With DFT-PBEsol, we obtain for diffusion of the N vacancy along the (11-21) twin boundary in WC-type TaN (remark: not checked against measurements) a migration barrier (along [1-100]) of 3.03 eV, a migration barrier (along [11-2-6]) of 3.70 eV, a migration barrier in the easiest direction minus the bulk's of -0.87 eV and a migration barrier in the easiest direction minus the bulk's, plus the segregation energy of -2.40 eV.

With scalar-relativistic r2SCAN, we obtain for the Ti + Ta system (two neutral atoms in free space) (lowest of the calculated electronic states) an energy of the next electron configuration found above the lowest (0.8 Å apart) of 0.87 eV, an energy of the next electron configuration found above the lowest (1.1 Å apart) of 0.16 eV, an energy of the next electron configuration found above the lowest (1.2 Å apart) of 0.66 eV, an energy of the next electron configuration found above the lowest (1.4 Å apart) of 0.55 eV, an energy of the next electron configuration found above the lowest (1.5 Å apart) of 0.08 eV and an energy of the next electron configuration found above the lowest (1.6 Å apart) of 0.48 eV.

With optB88-vdW//rev-vdW-DF2, we obtain for SiHN(CH₃)₂(ads) on CoSi(100) with Co/Si termination (remark: the same calculation in rev-vdW-DF2 missed its lab check) a formation energy (against CH4(g), NH3(g), SiH4(g) and H2(g)) of 0.18 eV.

Calculations on oxygen vacancy (V_O) in the vicinity of the HfSiO₄/Si(001) interface (5.7 Å into amorphous HfSiO₄ from interface 2, the lower (001) face of Si against HfSiO₄, site bonded to 2 Si) with TASK (remark: one site in one model; not converged with the cell's size; a lower structure may be missing; the same calculation in HSE06 missed its lab check) yield an effective correlation energy U (charge +1) of -1.29 eV.